Simulation summary

formula  space group  theory  remark  result
Cl6 K1 Os1 Rb1  P312, #149  r²SCAN+rVV10  -  magnetization M 0.00 μ_B/atom
Al2 Ca3 Ge2  Immm, #71  r²SCAN  -  average Bader volume of Ca 15.6 Å³; average Bader volume of Al 18.5 Å³; average Bader volume of Ge 42.7 Å³
Na2Pa2HfSe6  C2/m  r²SCAN+rVV10  -  average Bader volume of Na 9.4 Å³; average Bader volume of Pa 21.7 Å³; average Bader volume of Hf 14.5 Å³; average Bader volume of Se 35.2 Å³
Ag2 Cs2 S1 Se1  P2₁/m, #11  r²SCAN+rVV10 shifted to the HSE06 gap  -  long-wavelength refractive index 1.95; optical dielectric constant 3.81; refractive index at a wavelength of 589 nm 2.05; Δn(λ → ∞) 0.181; birefringence value (Δn) at λ = 589 nm 0.244; V-number 12
Cu1 Mg2 Zn3  R3̄m, #166  r²SCAN  -  ε′(633 nm) -21; ε2 at 633 nm 31
Ir1 O8 Sr1 V2  P3̄m1, #164  r²SCAN  -  iridium 5d occupation number per atom 6.5; normalized first moment of the occupied Ir 5d projected density of states about EF -3.77 eV; vanadium 3d occupation number per atom 3.0; normalized first moment of the occupied V 3d projected density of states about EF -4.38 eV; oxygen 2p occupation number per atom 4.8; normalized first moment of the occupied O 2p projected density of states about EF -3.79 eV
Au2 Ca1 P4  Fddd, #70  r²SCAN  -  ε′(633 nm) 18; ε2 at 633 nm 4.6
Rh1 Ru1 Si2  Cm, #8  r²SCAN  -  plasma energy 4.09 eV; rms electron group velocity at EF 5.35 ×10⁵ m/s; product of electrical resistivity ρ and carrier mean free path λ 16.5 ×10⁻¹⁶ Ω m²; lowest Drude plasma frequency 2.73 eV; largest intraband plasma frequency 4.88 eV; resistivity–mean free path product along the best axis 11.5 ×10⁻¹⁶ Ω m²
Cs2SrSnO4  I-4  r²SCAN  -  E(VB) − E(VB−1) 0.00 eV
CrV2S4  C2/m  r²SCAN  -  average Bader volume of Cr 9.6 Å³; average Bader volume of V 9.7 Å³; average Bader volume of S 21.4 Å³
Li6H4O  Cmcm  r²SCAN  -  nearest-neighbour bond length d(Li–O) 1.86 angstrom; nearest-neighbour bond length d(Li–H) 1.87 angstrom
Cu1 O1 Zr6  P1̄, #2  r²SCAN  metallic, and in good metals electrons carry most of the heat  bulk/shear modulus ratio 2.12; longitudinal elastic wave velocity (vl) 5.26 km s⁻¹; transverse acoustic velocity 2.83 km s⁻¹; Debye sound velocity vD 3.16 km s⁻¹; Debye temperature θD 351 K; amorphous limit of the lattice thermal conductivity 0.85 W/m·K
Al1 Ca1 F6 K1  Imma, #74  r²SCAN  -  average Bader volume of K 20.7 Å³; average Bader volume of Ca 11.7 Å³; average Bader volume of Al 3.0 Å³; average Bader volume of F 15.2 Å³
KGeTe3  P-1  r²SCAN+rVV10  -  bulk elastic modulus 18 GPa
La2 Ni4 Rh1 Sb3  P4̄m2, #115  r²SCAN  -  lanthanum 5d occupation number per atom 2.3; normalized first moment of the occupied La 5d projected density of states about EF -2.62 eV; lanthanum 4f occupation number per atom 0.2; normalized first moment of the occupied La 4f projected density of states about EF -1.81 eV; nickel 3d occupation number per atom 8.9; normalized first moment of the occupied Ni 3d projected density of states about EF -1.80 eV
As1 C1 Na3 O7 V1  P2₁/m, #11  r²SCAN+U  -  arsenic 4p occupation number per atom 1.2; As 4p-band center vs. VBM (occupied states) -7.42 eV; oxygen 2p occupation number per atom 5.0; O 2p-band center vs. VBM (occupied states) -5.46 eV
In1 Mg2 Pd5 Si2  P4/mbm, #127  r²SCAN  -  L* 78; CIELAB red-green coordinate a* -4; b* (CIELAB color) 4; CIELAB chroma C* 6
Ag1 Ga5 Sc3  P6̄2m, #189  r²SCAN  -  average partial charge on scandium by Bader partitioning 1.48 e; average partial charge on silver by Bader partitioning -0.95 e; average partial charge on gallium by Bader partitioning -0.70 e
PdPt9Al2  P4/mmm  r²SCAN  -  ρ × λ (worst axis) 13.5 ×10⁻¹⁶ Ω m²
Cl6 Mg1 Na1 Ti1  C2/c, #15  HSE06  -  calculated bandgap 2.69 eV
Y8C3O2  C2/m  r²SCAN  -  formation energy -1.27 eV/atom
Ba3 O5 Sn1  I4/mcm, #140  r²SCAN  -  E(VB) − E(VB−1) 0.00 eV
Al1 Mg2 Pa1 S6  R3, #146  r²SCAN  -  CBM effective mass 3.20 mₑ
Ca3 Dy2 N6 U1  C2/m, #12  r²SCAN shifted to the HSE06 gap  4f levels left out  direct optical absorption onset E_onset at 1 μm⁻¹ 2.78 eV; calculated absorption onset relative to the band gap 0.08 eV; direct optical absorption onset E_onset at 10 μm⁻¹ 3.00 eV; absorption coefficient at 589 nm from direct transitions 0.00 per μm; η_max of an ideal 0.5 μm thick solar cell (direct transitions only) 7.3 %